We ran DFT (PBEsol) on FeCo4Pt6Zn (space group Pmm2) and found that its N(E) within ~0.4 eV of EF is 1.038 states/eV per atom, its spin polarisation near the Fermi level is -53.31 % and its maximum site-projected spin moment is 2.955 Bohr magnetons. We ran HSEsol on La2Ir3CuGa4 (space group P-4m2) (+2% biaxial strain in the (110) plane) and found that its theoretical bandgap is 0.00 eV. When L12 Ni3Sn (space group Pm-3m) (+1% biaxial strain in the (001) plane, other dimensions held) is calculated with OFR2, the ⟨vF⟩ is 1.441 10⁵ m/s, the total energy per atom referenced to zero strain is 2.929 meV per atom and the mean in-plane stress σ∥ (positive = tensile) is 4.018 GPa. We ran DFT (PBEsol) on La2NiAlO6 (space group R-3) (antiferromagnetic order between adjacent (10-10) planes) and found that its net spin moment is 0.00 μB/atom. We ran MACE-MPA-0 (machine-learned potential) on Zr3PtNiMnAl3 (space group P-6) and found that its formation energy is -0.70 eV per atom. When Sr3HfFeRuO9 (space group P3m1) is calculated with DFT (r2SCAN), the formation energy is -2.67 eV per atom. When Cr2O3 (chromia) (space group Immm) (all spins aligned parallel) is calculated with hybrid DFT (HSE06), the maximum site-projected spin moment is 2.442 Bohr magnetons. As measured, Cr2O3 (R-3c) has an ordered moment of 2.76 μB (for Cr, extrapolated to 0 K). When GdOH (space group R-3m) ((0001) in-plane biaxial strain of +3%) is calculated with DFT (r2SCAN), the net spin moment is 2.33 μB/atom.